First-principles data

| formula | symmetry | system | functional | DOS near EF (about ±0.4 eV) [states/eV per atom] | electron spin polarization in an energy window around EF [%] | maximum local spin moment [μB] |
|---|---|---|---|---|---|---|
| ordered VS1.5Te0.5 | Imm2, orthorhombic | on the lattice of Mo2S3Te | r2SCAN+rVV10 | 0.352 | -32.03 | 1.135 |